Calculated properties

| formula | space group | method | ΔH_f [eV/atom] |
|---|---|---|---|
| tetragonal MgCdHg2Se4 | P4mm, no. 99 | r2SCAN | -0.55 |
| BaRa2Ga3Si3H3 | R3 | PBEsol | -0.42 |
| cubic WCo2 | Fd-3m, no. 227 | PET-OMat-S (machine-learned potential) | 0.02 |
| tetragonal AgCd2AlTe4 | I-42m, no. 121 | LDA | -0.31 |